Q: What does PBEsol give for Bi2SiTh3 (P-3m1)?
A: The net magnetic moment μ is 0.00 μB/atom.